First-principles data

| crystal | symmetry | system | theory | remark | result | expt. |
|---|---|---|---|---|---|---|
| KLaRu2O6 | Amm2, orthorhombic | +4.5% equibiaxial strain in (001) | DFT-PBEsol | - | lowest zone-center optical phonon frequency (negative if imaginary) 93.94 cm^-1 | - |
| hcp Au | P6_3/mmc, hexagonal | - | vdW-DF-cx | without LO-TO splitting | highest phonon wavenumber at q = 0 (without LO–TO splitting) 161 cm^-1 | - |
| ordered Mo0.5W0.5N | P-6m2, hexagonal | P-6m2 chemical order, 8% hetero-pairs | DFT (r2SCAN) | - | a 2.861 Å; c 17.25 Å; density 12.54 g/cm3; mean NN distance 2.176 Å | - |
| S | P3_121, trigonal | - | hybrid DFT (HSE06) | - | calculated direct gap E_g,dir 3.687 eV | - |
| ordered Ti0.25Zr0.75O2 | I4/mmm, tetragonal | at 4 GPa | DFT-PBE | - | calculated direct gap E_g,dir 1.772 eV | - |
| CsNiCrF6 | Imma, orthorhombic | - | PBE+U | - | calculated E_CBM − E_VBM over the mesh k-points only (may exceed the true E_g, taken as 0 if below 0.1 eV) 3.71 eV | - |
| quartz-type GeO2 | - | - | DFT-PBE | - | calculated direct gap E_g,dir 3.502 eV | band gap = 6.6 eV (hexagonal, quartz type) |
| ordered Sn0.3125Ge0.4375Si0.25 | P3m1, trigonal | +3% shear deformation between [1-100] and [11-20] | DFT-PBEsol | - | mean NN distance 2.492 Å; shortest Si–neighbor distance in the first coordination shell 2.406 Å; d_max from Si to its first coordination shell 2.612 Å | - |
| Ta3Nb2Ru5 | P4/mmm | -2% biaxial strain in the (110) plane | DFT-PBEsol | - | electronic density of states near the Fermi level (within about 0.2 eV) 1.007 states/eV per atom; average of the two in-plane principal stresses (tension taken as positive) -6.431 GPa | - |
| BaCaPt3O8 | R3m | - | DFT-PBEsol | doubtful: it includes the strain energy of another functional's geometry | formation enthalpy -1.34 eV per atom | - |
| ZrTiO4 | P21 | - | SevenNet-0 (machine-learned potential) | - | formation enthalpy -3.17 eV per atom | ZrTiO4 (Pbcn): formation enthalpy = -2024.1 kJ/mol (298 K) |
| PbSnS2 | Pmc2_1, orthorhombic | - | hybrid DFT (HSE06) | - | calculated direct gap E_g,dir 1.469 eV | - |